formula; case; theory; remark; quadrupole coupling C_Q of ¹⁷O [MHz]; field-gradient asymmetry η
amorphous InGaZnO4; "O atom (bonded to 1 In and 3 Zn; 3.18 Å from the defect) at interstitial H (charge +1; as a hydroxyl; nearest metals Ga at 2.5 Å, Zn at 2.5 Å, Zn at 2.7 Å, Ga at 2.8 Å and Ga at 3.0 Å)"; DFT-r2SCAN; "such values missed their lab check; a learned potential made the glass; includes a lasting rearrangement of the glass"; -1.34; 0.76